At the DFT-PBEsol level, polar o-ZrO₂ with 25% of the cations replaced by Ti (zero external stress, one Zr₂₄Ti₈O₆₄ SQS supercell, one domain, index 1 for the long axis and 3 for the polar axis, pointing along P relative to fluorite) (remark: not checked against measurements) shows a stiffness tensor element c44 of 70 GPa, a stiffness tensor element c55 of 50 GPa and a stiffness tensor element c66 of 99 GPa.

According to DFT-PBEsol, ZrO₂ in the polar orthorhombic Pca2_1 phase ((101) film with ε_xx = ε_yy = 0% in the film plane, monodomain, index 1 for the long axis, index 3 for the polarization direction relative to fluorite) (remark: not checked against measurements) has a stiffness tensor element c44 of 82 GPa, a stiffness tensor element c55 of 85 GPa and a stiffness tensor element c66 of 121 GPa.

At the DFT-HSE06 level, polar orthorhombic (Pca21) ZrO2 with La on 6.25% of the cation sites and compensating vacancies on 1.56% of the O sites (stress-free, one quasi-random Zr30La2O63 cell, single domain, axis 1 the long one and 3 along the polarization as counted from fluorite) (remark: not checked against measurements) shows a stiffness tensor element c44 of 83 GPa, a stiffness tensor element c55 of 68 GPa and a stiffness tensor element c66 of 102 GPa.

According to DFT-r2SCAN, ZrO₂:Be (Pca2₁, 3.12% cation-site substitution, 1.56% of O sites vacant for charge balance) (film orientation (111), biaxial strain +2%, alloy model: one Zr₃₁BeO₆₃ SQS, domain state: single, tensor axes: 1 = long axis, 3 = P direction from the fluorite reference) (remark: not checked against measurements; the polar phase is strongly distorted) has a stiffness tensor element c44 of 70 GPa, a stiffness tensor element c55 of 37 GPa and a stiffness tensor element c66 of 75 GPa.

At the DFT (LDA) level, Hf₀.₅Zr₀.₅O₂:Y (Pca2₁, 6.25% cation-site substitution, 1.56% of O sites vacant for charge balance) (film orientation (111), biaxial strain +2%, alloy model: one Hf₁₅Zr₁₅Y₂O₆₃ SQS, domain state: single, tensor axes: 1 = long axis, 3 = P direction from the fluorite reference) (remark: not checked against measurements) shows a stiffness tensor element c44 of 78 GPa, a stiffness tensor element c55 of 65 GPa and a stiffness tensor element c66 of 102 GPa.

According to r2SCAN+rVV10, polar orthorhombic (Pca21) HfO₂ with 12.5% Ce on the cation sites, the dopants filling adjacent cation planes in turn, normal to the b axis (0 GPa, relaxed Hf₂₈Ce₄O₆₄ supercell, single domain, 1-axis on the long axis, 3-axis on the polarization vector as defined from cubic fluorite) (remark: not checked against measurements) has a stiffness tensor element c44 of 88 GPa, a stiffness tensor element c55 of 89 GPa and a stiffness tensor element c66 of 123 GPa.

At the DFT-r2SCAN level, polar orthorhombic (Pca2_1) Hf₀.₅Zr₀.₅O₂, Al on 6.25% of cation sites, Y on 6.25% of cation sites, compensating O vacancies on 3.12% of O sites (zero external stress, one Hf₁₄Zr₁₄Al₂Y₂O₆₂ SQS supercell, one domain, index 1 for the long axis and 3 for the polar axis, pointing along P relative to fluorite) (remark: not checked against measurements) shows a stiffness tensor element c44 of 60 GPa, a stiffness tensor element c55 of 53 GPa and a stiffness tensor element c66 of 90 GPa.

According to DFT-r2SCAN, Hf₀.₅Zr₀.₅O₂:La (Pca2₁, 6.25% cation-site substitution, 1.56% of O sites vacant for charge balance) (film orientation (001), biaxial strain +1%, alloy model: one Hf₁₅Zr₁₅La₂O₆₃ SQS, domain state: single, tensor axes: 1 = long axis, 3 = P direction from the fluorite reference) (remark: not checked against measurements) has a stiffness tensor element c44 of 82 GPa, a stiffness tensor element c55 of 64 GPa and a stiffness tensor element c66 of 97 GPa.

At the r2SCAN+rVV10 level, polar orthorhombic (Pca21) HfO2 with Sc on 6.25% of the cation sites and compensating vacancies on 1.56% of the O sites ((001) film at -2% biaxial strain, one quasi-random Hf30Sc2O63 cell, single domain, axis 1 the long one and 3 along the polarization as counted from fluorite) (remark: not checked against measurements) shows a stiffness tensor element c44 of 95 GPa, a stiffness tensor element c55 of 102 GPa and a stiffness tensor element c66 of 145 GPa.

According to DFT (LDA), HfO₂:Al (Pca2₁, 12.5% cation-site substitution, 3.12% of O sites vacant for charge balance) (film orientation (001), biaxial strain 0%, alloy model: one Hf₂₈Al₄O₆₂ SQS, domain state: single, tensor axes: 1 = long axis, 3 = P direction from the fluorite reference) (remark: not checked against measurements; a more distorted form of the stress-free polar phase is lower) has a stiffness tensor element c44 of 84 GPa, a stiffness tensor element c55 of 60 GPa and a stiffness tensor element c66 of 107 GPa.

According to DFT-PBEsol, polar o-Hf₀.₅Zr₀.₅O₂ with 6.25% of the cations replaced by Ti (film orientation (111), biaxial strain +1%, alloy model: one Hf₁₅Zr₁₅Ti₂O₆₄ SQS, domain state: single, tensor axes: 1 = long axis, 3 = P direction from the fluorite reference) (remark: not checked against measurements) has a stiffness tensor element c44 of 79 GPa, a stiffness tensor element c55 of 66 GPa and a stiffness tensor element c66 of 113 GPa.

At the r2SCAN+rVV10 level, Hf₀.₅Zr₀.₅O₂:Ga (Pca2₁, 12.5% cation-site substitution, 3.12% of O sites vacant for charge balance) (zero external stress, one Hf₁₄Zr₁₄Ga₄O₆₂ SQS supercell, one domain, index 1 for the long axis and 3 for the polar axis, pointing along P relative to fluorite) (remark: not checked against measurements) shows a stiffness tensor element c44 of 72 GPa, a stiffness tensor element c55 of 57 GPa and a stiffness tensor element c66 of 84 GPa.

At the r2SCAN+rVV10 level, polar orthorhombic (Pca21) ZrO2 with Se on 1.56% of the anion sites (0 GPa, relaxed Zr₃₂O₆₃Se supercell, single domain, 1-axis on the long axis, 3-axis on the polarization vector as defined from cubic fluorite) (remark: not checked against measurements) shows a stiffness tensor element c44 of 81 GPa, a stiffness tensor element c55 of 87 GPa and a stiffness tensor element c66 of 120 GPa.

At the DFT-PBEsol level, polar orthorhombic ZrO₂ (space group Pca2_1) with 3.12% of the cations replaced by Sc and 1.56% of the anions replaced by Cl (zero external stress, one Zr₃₁ScO₆₃Cl SQS supercell, one domain, index 1 for the long axis and 3 for the polar axis, pointing along P relative to fluorite) (remark: not checked against measurements) shows a stiffness tensor element c44 of 79 GPa, a stiffness tensor element c55 of 82 GPa and a stiffness tensor element c66 of 117 GPa.

At the r2SCAN+rVV10 level, HfO₂:Mg (Pca2₁, 6.25% cation-site substitution, 3.12% of O sites vacant for charge balance) (film orientation (001), biaxial strain 0%, alloy model: one Hf₃₀Mg₂O₆₂ SQS, domain state: single, tensor axes: 1 = long axis, 3 = P direction from the fluorite reference) (remark: not checked against measurements) shows a stiffness tensor element c44 of 81 GPa, a stiffness tensor element c55 of 83 GPa and a stiffness tensor element c66 of 112 GPa.

At the DFT-PBEsol level, HfO₂:In (Pca2₁, 6.25% cation-site substitution, 1.56% of O sites vacant for charge balance) (film orientation (001), biaxial strain 0%, alloy model: one Hf₃₀In₂O₆₃ SQS, domain state: single, tensor axes: 1 = long axis, 3 = P direction from the fluorite reference) (remark: not checked against measurements) shows a stiffness tensor element c44 of 85 GPa, a stiffness tensor element c55 of 83 GPa and a stiffness tensor element c66 of 118 GPa.

According to r2SCAN+rVV10, polar o-ZrO₂ with 18.8% of the cations replaced by Ti (zero external stress, one Zr₂₆Ti₆O₆₄ SQS supercell, one domain, index 1 for the long axis and 3 for the polar axis, pointing along P relative to fluorite) (remark: not checked against measurements) has a stiffness tensor element c44 of 74 GPa, a stiffness tensor element c55 of 49 GPa and a stiffness tensor element c66 of 104 GPa.

According to DFT-PBEsol, orthorhombic Pca2_1 ZrO₂:Ca (3.12% of cation sites) with compensating vacancies on 1.56% and additional uncompensated vacancies on 3.12% of the O sites (zero external stress, one Zr₃₁CaO₆₁ SQS supercell, one domain, index 1 for the long axis and 3 for the polar axis, pointing along P relative to fluorite) (remark: not checked against measurements) has a stiffness tensor element c44 of 74 GPa, a stiffness tensor element c55 of 73 GPa and a stiffness tensor element c66 of 104 GPa.

At the DFT-r2SCAN level, polar orthorhombic (Pca21) HfO2 with La on 6.25% of the cation sites and compensating vacancies on 1.56% of the O sites ((001) film at +1% biaxial strain, one quasi-random Hf30La2O63 cell, single domain, axis 1 the long one and 3 along the polarization as counted from fluorite) (remark: not checked against measurements) shows a stiffness tensor element c44 of 87 GPa, a stiffness tensor element c55 of 66 GPa and a stiffness tensor element c66 of 103 GPa.

At the DFT-r2SCAN level, o-ZrO₂ (Pca2₁, polar) with 3.12% of O sites vacant and uncompensated (monodomain (111) film under -2% biaxial epitaxial strain, Zr₃₂O₆₂ cell, long axis along 1, polarization (relative to fluorite) along 3) (remark: not checked against measurements) shows a stiffness tensor element c44 of 89 GPa, a stiffness tensor element c55 of 95 GPa and a stiffness tensor element c66 of 133 GPa.

At the DFT-PBEsol level, polar orthorhombic (Pca21) ZrO₂ with Sc on 12.5% of the cation sites and Ta on 12.5% of the cation sites (zero external stress, one Zr₂₄Sc₄Ta₄O₆₄ SQS supercell, one domain, index 1 for the long axis and 3 for the polar axis, pointing along P relative to fluorite) (remark: not checked against measurements) shows a stiffness tensor element c44 of 80 GPa, a stiffness tensor element c55 of 81 GPa and a stiffness tensor element c66 of 119 GPa.

According to DFT (LDA), HfO₂:Al (Pca2₁, 6.25% cation-site substitution, 1.56% of O sites vacant for charge balance) (film orientation (001), biaxial strain -1%, alloy model: one Hf₃₀Al₂O₆₃ SQS, domain state: single, tensor axes: 1 = long axis, 3 = P direction from the fluorite reference) (remark: not checked against measurements) has a stiffness tensor element c44 of 76 GPa, a stiffness tensor element c55 of 80 GPa and a stiffness tensor element c66 of 122 GPa.

According to DFT-r2SCAN, polar orthorhombic (Pca21) HfO₂ with La on 3.12% of the cation sites and Ta on 3.12% of the cation sites (zero external stress, one Hf₃₀LaTaO₆₄ SQS supercell, one domain, index 1 for the long axis and 3 for the polar axis, pointing along P relative to fluorite) (remark: not checked against measurements) has a stiffness tensor element c44 of 94 GPa, a stiffness tensor element c55 of 88 GPa and a stiffness tensor element c66 of 130 GPa.

According to DFT (LDA), HfO₂ in the polar orthorhombic Pca2_1 phase (stress-free, single domain, axis 1 the long one and 3 along the polarization as counted from fluorite) (remark: not checked against measurements) has a stiffness tensor element c44 of 97 GPa, a stiffness tensor element c55 of 103 GPa and a stiffness tensor element c66 of 145 GPa.